Calculated properties

Q³ α-cristobalite SiO2(101) surface (4.9 SiOH nm⁻²), band of the antisymmetric N-C stretch of CH3 bonded to N (3 modes per cell) at the reacting site after the step Mg-O-H* + Hf(NMe2)4 → Mg-O-Hf(NMe2)3* + HNMe2 (earlier: MgCp2 binds at O-H and loses Cp as CpH, then H2O replaces the grafted group's Cp with OH, releasing CpH), cell area 1.6 nm² by rev-vdW-DF2 (remark: not checked against measurements; the product may have lower forms) -> absolute IR intensity A per cell (E-field perpendicular to the surface) 41 km/mol